Simulation summary

Within DFT-PBEsol, a neutral bromine vacancy (site 3 of 3) in monoclinic ordered K0.4Li0.6Br (C2/m, No. 12) (30 atoms per supercell) (remark: doubtful: the moment doesn't fit the electron count, so bands are partly filled on this k-mesh) is found to have a net spin magnetic moment per cell of 0.750 μ_B and a maximum atom-resolved spin moment of 0.024 μ_B. Within DFT-PBEsol, Co substituting for B in CuBC4N4 (P-43m) (1 in 4) is found to have a net spin magnetic moment per cell of 2 μ_B and a maximum atom-resolved spin moment of 0.936 μ_B. Within hybrid DFT (HSE06), tantalum-site ruthenium in rhombohedral tantalum disulfide (R-3m, No. 166) (25% Ru doping) is found to have a net spin magnetic moment per cell of 0.508 μ_B and a maximum atom-resolved spin moment of 1.367 μ_B. Within hybrid DFT (HSE06), aluminum-site silicon in tetragonal ScAl2N3 (I-4m2, No. 119) (1 out of 10) (remark: doubtful) is found to have a net spin magnetic moment per cell of 0.000 μ_B and a maximum atom-resolved spin moment of 0.000 μ_B. Tellurium-site arsenic (next to 1 Bi and 5 Sb) in a sheet of BiSb3Se4Te2 (1 out of 4) was studied in DFT-PBEsol (remark: doubtful: the moment doesn't fit the electron count, so bands are partly filled on this k-mesh), where its net spin magnetic moment per cell equals 0.775 μ_B and its maximum atom-resolved spin moment equals 0.084 μ_B. Within DFT-PBEsol, a neutral chlorine interstitial in trigonal RbCdInCl6 (P312, No. 149) (27 atoms per supercell) is found to have a net spin magnetic moment per cell of 1 μ_B and a maximum atom-resolved spin moment of 0.558 μ_B. A neutral As vacancy (site 3 of 5) in Ga4BAs5 (R3m) (70-atom cell) was studied in DFT (r2SCAN) (remark: doubtful: the moment doesn't fit the electron count, so bands are partly filled on this k-mesh), where its net spin magnetic moment per cell equals 0.778 μ_B and its maximum atom-resolved spin moment equals 0.169 μ_B. Within DFT (r2SCAN), yttrium-site manganese in A-type yttrium oxide (P-3m1, No. 164) (1 out of 12) is found to have a net spin magnetic moment per cell of 3.999 μ_B and a maximum atom-resolved spin moment of 3.643 μ_B.